LAK on r²SCAN geometries run on amorphous In-Ga-Zn oxide (In:Ga:Zn = 1:4:1), O atom (bonded to 2 Ga and 1 Zn at 1.83 to 2.07 Å), defect-free, quenched sample 3 (remark: such values missed their lab check; a learned potential made the glass) finished: C_Q (e²qQ/h) of ¹⁷O = 5.58 MHz